Calculated properties

At the GGA-PBEsol level, In2Al3As2Sb3 (R3m) shows a V/N of 28.7 Å3/atom.
At the HISS+SOC level, PbMg4SeTe4 (I4/mmm) (under 6 GPa) shows a V/N of 24.3 Å3/atom.